DFT results

formula, symmetry, system, theory, remark, result
Cs2SnZn2Te4, C2/m, "(010) surface, 4.5 Å film", vdW-DF3-opt1, doubtful: it includes the strain energy of another functional's geometry, surface energy 0.30 J/m2
orthorhombic silicon monotelluride, Cmc2_1, "freestanding sheet, 1 layer", DFT-LDA, -, cleavage energy 0.27 J/m2
orthorhombic ordered AlAs0.5Sb0.5, Pmc2_1, "neutral As vacancy, 64-atom cell", GGA-PBEsol, -, mean outward shift of the defect site's first shell of neighbours -0.416 Å; largest shift of a host atom 0.644 Å
orthorhombic Mn7FeAl8, Cmmm, middle pair, SOGGA11, -, density of states within about 0.4 eV of the Fermi level 0.919 states/eV per atom; spin polarisation near the Fermi level -63.50 %; net spin moment of the cell 26.2 μB; largest spin moment on one atom 1.881 μB
Sc6Ru5Ag, Immm, -, SevenNet-0 (machine-learned potential), -, formation energy -0.56 eV/atom
rhombohedral ordered Cd0.8Zn0.2S, R3m, -, Stillinger-Weber (force field), -, bulk modulus 69 GPa
monoclinic potassium neodymium double tungstate, C2/m, "neutral W vacancy (4-fold site), 24-atom cell", GGA-PBEsol, -, calculated widest gap near the Fermi level 0.268 eV; calculated gap between filled and empty levels 0.248 eV
CsInBr3, P-1, "(110) surface, 8.4 Å film", MS2, -, work function 4.73 eV
FeCo5, -, "(010) film, about 10 Å thick", HSE, -, magnetic moment 2.05 μB/atom
tetragonal Mg2Zn5CdSe8, I-4m2, far pair, HSE, -, calculated widest gap near the Fermi level 2.465 eV; calculated gap between filled and empty levels 2.465 eV; interaction energy of the pair (negative for attraction) -0.029 eV
tetragonal TaNb6Pd, I4/mmm, -, r²SCAN, -, density of states within about 0.4 eV of the Fermi level 0.868 states/eV per atom
orthorhombic Zn3S2Te, Imm2, "neutral Zn vacancy (next to 3 S and 1 Te), 30-atom cell, from the pure elements", PET-OMat-S+D3(BJ) (machine-learned potential), -, formation energy 2.66 eV